Calculations on orthorhombic GaBr in Cmcm, No. 63 with r2SCAN+D4 yield a magnetic moment of 0.00 μB per atom. With r²SCAN, we obtain for rhombohedral Sc3Ti5C8 in R-3m, No. 166 a magnetic moment of 0.00 μB per atom. With r²SCAN, we obtain for Zr3Nb13 in Pm-3m a magnetic moment of 0.00 μB per atom. Calculations on hexagonal W2Re4CN in P-6m2, No. 187 with GGA-PBEsol yield a magnetic moment of 0.00 μB per atom. Calculations on ScNbO4 in I41md with r²SCAN yield a magnetic moment of 0.00 μB per atom. With r²SCAN, we obtain for tetragonal Na4NbO4 in I4/mmm, No. 139 a magnetic moment of 0.00 μB per atom. With r²SCAN, we obtain for cubic DyZrHg2 in Fm-3m, No. 225 (remark: 4f moments left out; the magnetic order is undecided) a magnetic moment of 0.28 μB per atom. With r²SCAN, we obtain for cubic Pb3GeO4 in I-43m, No. 217 a magnetic moment of 0.00 μB per atom. With GGA-PBEsol, we obtain for tetragonal Ti4Re3 in I4/mmm, No. 139 a magnetic moment of 0.00 μB per atom. With r2SCAN+rVV10, we obtain for CaZn2Sb2 in P-3m1 a magnetic moment of 0.00 μB per atom. Calculations on GaAl3N4 in Pmn21 with r²SCAN yield a magnetic moment of 0.00 μB per atom. Calculations on orthorhombic MnGaO3 in Pmma, No. 51 with r²SCAN yield a magnetic moment of 0.00 μB per atom. Calculations on TlScTe2 in R-3m with HSE yield a magnetic moment of 0.00 μB per atom. With r2SCAN+rVV10, we obtain for MnAlSi in F222 a magnetic moment of 0.00 μB per atom. With r²SCAN, we obtain for orthorhombic La2ZnO4 in Pnma, No. 62 a magnetic moment of 0.00 μB per atom. With r²SCAN, we obtain for tetragonal Ni4SiB in P4/nbm, No. 125 a magnetic moment of 0.00 μB per atom.